We ran r2SCAN+U on monoclinic FeCrV₄O₁₂ (C2, No. 5) (600 K) and found that its wavenumber below which modes carry 50% of the heat in a polycrystal with 100 nm grains is 62 cm⁻¹ and its wavenumber below which modes carry 90% of the heat in a polycrystal with 100 nm grains is 196 cm⁻¹.
When monoclinic CoMn₅O₁₂ (C2/m, No. 12) (300 K) is calculated with r2SCAN+U+rVV10, the wavenumber below which modes carry 50% of the heat in a polycrystal with 100 nm grains is 180 cm⁻¹ and the wavenumber below which modes carry 90% of the heat in a polycrystal with 100 nm grains is 341 cm⁻¹.
We ran r2SCAN+rVV10 on monoclinic RhTeCl (C2/m, No. 12) (300 K) and found that its wavenumber below which modes carry 50% of the heat in a polycrystal with 100 nm grains is 63 cm⁻¹ and its wavenumber below which modes carry 90% of the heat in a polycrystal with 100 nm grains is 111 cm⁻¹.
When rhombohedral Zn₂Fe₃RhO₈ (R-3m, No. 166) (300 K) is calculated with r2SCAN+U, the wavenumber below which modes carry 50% of the heat in a polycrystal with 100 nm grains is 95 cm⁻¹ and the wavenumber below which modes carry 90% of the heat in a polycrystal with 100 nm grains is 236 cm⁻¹.
We ran r2SCAN+U on triclinic Ca₃CoRhO₆ (P-1, No. 2) (300 K) and found that its wavenumber below which modes carry 50% of the heat in a polycrystal with 100 nm grains is 76 cm⁻¹ and its wavenumber below which modes carry 90% of the heat in a polycrystal with 100 nm grains is 281 cm⁻¹.
We ran r2SCAN+U on rhombohedral ZnMnTi₂O₆ (R3, No. 146) (300 K) and found that its wavenumber below which modes carry 50% of the heat in a polycrystal with 100 nm grains is 89 cm⁻¹ and its wavenumber below which modes carry 90% of the heat in a polycrystal with 100 nm grains is 291 cm⁻¹.
When tetragonal MnSb₂O₄ (P4₂/mbc, No. 135) (600 K) is calculated with r2SCAN+U, the wavenumber below which modes carry 50% of the heat in a polycrystal with 100 nm grains is 51 cm⁻¹ and the wavenumber below which modes carry 90% of the heat in a polycrystal with 100 nm grains is 304 cm⁻¹.
We ran r²SCAN on KH2PO4 (Fdd2) (at 300 K) and found that its wavenumber below which modes carry 50% of the heat in a polycrystal with 100 nm grains is 59 cm⁻¹ and its wavenumber below which modes carry 90% of the heat in a polycrystal with 100 nm grains is 207 cm⁻¹.
When tetragonal Mg₆CdZnO₈ (P4/mmm, No. 123) (300 K) is calculated with r²SCAN, the wavenumber below which modes carry 50% of the heat in a polycrystal with 100 nm grains is 148 cm⁻¹ and the wavenumber below which modes carry 90% of the heat in a polycrystal with 100 nm grains is 355 cm⁻¹.
When cubic TaNiGa (F-43m, No. 216) (300 K) is calculated with r²SCAN, the wavenumber below which modes carry 50% of the heat in a polycrystal with 100 nm grains is 97 cm⁻¹ and the wavenumber below which modes carry 90% of the heat in a polycrystal with 100 nm grains is 186 cm⁻¹.
We ran r2SCAN+rVV10 on trigonal GeSiAsP (P3m1, No. 156) (300 K) and found that its wavenumber below which modes carry 50% of the heat in a polycrystal with 100 nm grains is 90 cm⁻¹ and its wavenumber below which modes carry 90% of the heat in a polycrystal with 100 nm grains is 193 cm⁻¹.
When monoclinic YSnF₇ (P2₁/c, No. 14) (600 K) is calculated with r²SCAN, the wavenumber below which modes carry 50% of the heat in a polycrystal with 100 nm grains is 48 cm⁻¹ and the wavenumber below which modes carry 90% of the heat in a polycrystal with 100 nm grains is 226 cm⁻¹.
When tetragonal SrCuO₂ (300 K) is calculated with r²SCAN, the wavenumber below which modes carry 50% of the heat in a polycrystal with 100 nm grains is 130 cm⁻¹ and the wavenumber below which modes carry 90% of the heat in a polycrystal with 100 nm grains is 290 cm⁻¹.
We ran r²SCAN on monoclinic Ca₂MoO₅ (C2, No. 5) (300 K) and found that its wavenumber below which modes carry 50% of the heat in a polycrystal with 100 nm grains is 78 cm⁻¹ and its wavenumber below which modes carry 90% of the heat in a polycrystal with 100 nm grains is 338 cm⁻¹.
When rhombohedral Ca₂Pt₃O₈ (R-3m, No. 166) (300 K) is calculated with r²SCAN, the wavenumber below which modes carry 50% of the heat in a polycrystal with 100 nm grains is 92 cm⁻¹ and the wavenumber below which modes carry 90% of the heat in a polycrystal with 100 nm grains is 221 cm⁻¹.
We ran r²SCAN on orthorhombic SrSc₂O₄ (Cmcm, No. 63) (600 K) and found that its wavenumber below which modes carry 50% of the heat in a polycrystal with 100 nm grains is 112 cm⁻¹ and its wavenumber below which modes carry 90% of the heat in a polycrystal with 100 nm grains is 314 cm⁻¹.
We ran r²SCAN on monoclinic BaGdF₅ (C2/c, No. 15) (300 K) and found that its wavenumber below which modes carry 50% of the heat in a polycrystal with 100 nm grains is 58 cm⁻¹ and its wavenumber below which modes carry 90% of the heat in a polycrystal with 100 nm grains is 206 cm⁻¹.
When monoclinic Ba₂I₃Br (C2/m, No. 12) (300 K) is calculated with r2SCAN+rVV10, the wavenumber below which modes carry 50% of the heat in a polycrystal with 100 nm grains is 21 cm⁻¹ and the wavenumber below which modes carry 90% of the heat in a polycrystal with 100 nm grains is 53 cm⁻¹.
When hexagonal Cs₃Mo₂Br₉ (P6₃/mmc, No. 194) (300 K) is calculated with r2SCAN+U+rVV10, the wavenumber below which modes carry 50% of the heat in a polycrystal with 100 nm grains is 26 cm⁻¹ and the wavenumber below which modes carry 90% of the heat in a polycrystal with 100 nm grains is 66 cm⁻¹.
We ran r2SCAN+rVV10 on tetragonal SnGeSe₄ (P-42c, No. 112) (300 K) and found that its wavenumber below which modes carry 50% of the heat in a polycrystal with 100 nm grains is 35 cm⁻¹ and its wavenumber below which modes carry 90% of the heat in a polycrystal with 100 nm grains is 91 cm⁻¹.
When NaCaAsO4 (Pnma) (at 300 K) is calculated with r²SCAN, the wavenumber below which modes carry 50% of the heat in a polycrystal with 100 nm grains is 74 cm⁻¹ and the wavenumber below which modes carry 90% of the heat in a polycrystal with 100 nm grains is 157 cm⁻¹.
When hexagonal LaPO₄ (600 K) is calculated with r²SCAN, the wavenumber below which modes carry 50% of the heat in a polycrystal with 100 nm grains is 59 cm⁻¹ and the wavenumber below which modes carry 90% of the heat in a polycrystal with 100 nm grains is 293 cm⁻¹.
We ran r²SCAN on rhombohedral Rh₂S₃ (R-3c, No. 167) (600 K) and found that its wavenumber below which modes carry 50% of the heat in a polycrystal with 100 nm grains is 102 cm⁻¹ and its wavenumber below which modes carry 90% of the heat in a polycrystal with 100 nm grains is 167 cm⁻¹.
When monoclinic Ba₃SnP₃ (P2₁/c, No. 14) (600 K) is calculated with r2SCAN+rVV10, the wavenumber below which modes carry 50% of the heat in a polycrystal with 100 nm grains is 30 cm⁻¹ and the wavenumber below which modes carry 90% of the heat in a polycrystal with 100 nm grains is 101 cm⁻¹.
When Mg4MnTe4Se (I-4) (at 300 K) is calculated with r2SCAN+rVV10, the wavenumber below which modes carry 50% of the heat in a polycrystal with 100 nm grains is 41 cm⁻¹ and the wavenumber below which modes carry 90% of the heat in a polycrystal with 100 nm grains is 86 cm⁻¹.
We ran r²SCAN on rhombohedral Li₁₆Ta₂ON₈ (R-3, No. 148) (300 K) and found that its wavenumber below which modes carry 50% of the heat in a polycrystal with 100 nm grains is 82 cm⁻¹ and its wavenumber below which modes carry 90% of the heat in a polycrystal with 100 nm grains is 241 cm⁻¹.
When orthorhombic Ag₄Bi₂O₅ (Pnna, No. 52) (300 K) is calculated with r²SCAN, the wavenumber below which modes carry 50% of the heat in a polycrystal with 100 nm grains is 30 cm⁻¹ and the wavenumber below which modes carry 90% of the heat in a polycrystal with 100 nm grains is 314 cm⁻¹.
We ran r²SCAN on trigonal EuIr₂P₂ (P3₂21, No. 154) (600 K) and found that its wavenumber below which modes carry 50% of the heat in a polycrystal with 100 nm grains is 55 cm⁻¹ and its wavenumber below which modes carry 90% of the heat in a polycrystal with 100 nm grains is 112 cm⁻¹.
When RbZn2(BO3)Cl2 (R32) (at 300 K) is calculated with r²SCAN, the wavenumber below which modes carry 50% of the heat in a polycrystal with 100 nm grains is 54 cm⁻¹ and the wavenumber below which modes carry 90% of the heat in a polycrystal with 100 nm grains is 170 cm⁻¹.
We ran r2SCAN+rVV10 on monoclinic Sr₄TeSe₃ (P2/c, No. 13) (600 K) and found that its wavenumber below which modes carry 50% of the heat in a polycrystal with 100 nm grains is 59 cm⁻¹ and its wavenumber below which modes carry 90% of the heat in a polycrystal with 100 nm grains is 101 cm⁻¹.
We ran r²SCAN on orthorhombic RbAlF₄ (Pmmn, No. 59) (300 K) and found that its wavenumber below which modes carry 50% of the heat in a polycrystal with 100 nm grains is 294 cm⁻¹ and its wavenumber below which modes carry 90% of the heat in a polycrystal with 100 nm grains is 511 cm⁻¹.
We ran r²SCAN on PbFCl-type NdSF (600 K) and found that its wavenumber below which modes carry 50% of the heat in a polycrystal with 100 nm grains is 78 cm⁻¹ and its wavenumber below which modes carry 90% of the heat in a polycrystal with 100 nm grains is 216 cm⁻¹.